DFT results

[r2SCAN] DyAgSn (P63mc): minimum silver–tin bond distance d_min = 2.80 Å, minimum dysprosium–silver bond distance d_min = 3.03 Å
[r2SCAN] SrPt4B (P6/mmm): minimum platinum–boron bond distance d_min = 2.19 Å, shortest Pt–Pt bond length = 2.77 Å, minimum strontium–platinum bond distance d_min = 3.15 Å
[r2SCAN] CsClF6 (R-3m): minimum chlorine–fluorine bond distance d_min = 1.80 Å, minimum cesium–fluorine bond distance d_min = 3.23 Å
[r2SCAN] Ti2MoFe5B2 (P4/mbm): minimum iron–boron bond distance d_min = 2.05 Å, minimum molybdenum–iron bond distance d_min = 2.44 Å, minimum titanium–boron bond distance d_min = 2.51 Å
[r2SCAN] Ti6In2Si (P-62m): minimum titanium–silicon bond distance d_min = 2.52 Å, minimum titanium–indium bond distance d_min = 2.87 Å
[r2SCAN+rVV10] BPBr6 (Pnma): minimum boron–bromine bond distance d_min = 1.99 Å, minimum boron–phosphorus bond distance d_min = 1.99 Å, minimum phosphorus–bromine bond distance d_min = 2.17 Å
[r2SCAN] Ag3Ga2Al2 (C2/m): shortest Ga–Ga bond length = 2.57 Å, minimum silver–aluminum bond distance d_min = 2.66 Å, minimum silver–gallium bond distance d_min = 2.67 Å
[r2SCAN+U] MnFe2(PO4)2·2H2O (P-1): minimum hydrogen–oxygen bond distance d_min = 0.99 Å, minimum phosphorus–oxygen bond distance d_min = 1.53 Å, minimum iron–oxygen bond distance d_min = 2.06 Å, minimum manganese–oxygen bond distance d_min = 2.12 Å
[r2SCAN] MgAg6In (P4/mmm): shortest Ag–Ag bond length = 2.89 Å, minimum magnesium–silver bond distance d_min = 2.92 Å, minimum silver–indium bond distance d_min = 2.93 Å
[r2SCAN] LuCuIn (P-62m): minimum copper–indium bond distance d_min = 2.69 Å, minimum lutetium–copper bond distance d_min = 2.93 Å
[r2SCAN] Ba6Pt2Se (R3): minimum barium–platinum bond distance d_min = 3.15 Å, minimum barium–selenium bond distance d_min = 3.28 Å
[r2SCAN] Zr7Co2Pd2 (Imm2): minimum zirconium–cobalt bond distance d_min = 2.52 Å, minimum zirconium–palladium bond distance d_min = 2.77 Å